{"compound": "orthorhombic Ni2CoSi6", "space_group": "Immm", "method": "PET-MAD-S 1.6 (machine-learned potential)", "volume [Å³ per atom]": 12.7}
{"compound": "tetragonal ordered W0.75Mo0.25Ge0.25Si1.75", "space_group": "I4mm", "method": "PBE", "volume [Å³ per atom]": 13.8}